Computed values

Si, (Ge_Si + Cu_i) complex, charge 0, spin 1/2, about C2v symmetry, nucleus: Si with 4 Si at 2.36 Å, 4.71 Å from the atom with the most spin, mean of 2 alike by HSE (remark: probably depends on the cell's size; the isotropic part lacks core polarization) => ²⁹Si HFC A_xx (principal value of smallest magnitude) -26.4 MHz, median-magnitude eigenvalue of A(²⁹Si) -26.4 MHz, ²⁹Si principal hyperfine coupling constant of largest magnitude -27.5 MHz